{"compound": "Rh(C2H4)2Cp adsorbed on Al/Rh-terminated RhAl(110)", "method": "r2SCAN+rVV10//rev-vdW-DF2", "remark": "the same calculation in rev-vdW-DF2 missed its lab check on binding energies", "adsorption free energy in the harmonic approximation at 200 °C and 10 Pa [eV]": 0.38, "adsorption free energy in the harmonic approximation at 300 °C and 10 Pa [eV]": 0.64, "adsorption free energy in the harmonic approximation at 400 °C and 10 Pa [eV]": 0.91}
{"compound": "cyclo[CH(CH3)CH2CH2CH2CH2] adsorbed on Si-terminated PtSi(011) (axes b < a < c)", "method": "optB88-vdW//rev-vdW-DF2", "remark": "the same calculation in rev-vdW-DF2 missed its lab check on binding energies", "adsorption free energy in the harmonic approximation at 200 °C and 10 Pa [eV]": 0.57, "adsorption free energy in the harmonic approximation at 300 °C and 10 Pa [eV]": 0.82, "adsorption free energy in the harmonic approximation at 400 °C and 10 Pa [eV]": 1.06}